Calculated properties

When an O atom (bonded to 1 In and 2 Ga; 1.98 Å from the defect) at interstitial H (charge -1; as a hydroxyl; nearest metals In at 2.6 Å, In at 2.7 Å, Ga at 2.8 Å, In at 2.8 Å and In at 3.0 Å) in a-InGaZnO$_4$ model prepared by cooling at 270 K/ps is calculated with HSE06 on r2SCAN geometries (remark: such values missed their lab check; a learned potential made the glass; metals trap two of the electrons, and in HSE06 such forms are almost never as stable as charge +1; includes a lasting rearrangement of the glass; the sign means little, as η is near 1), the ¹⁷O quadrupole coupling constant (C_Q) is 4.29 MHz.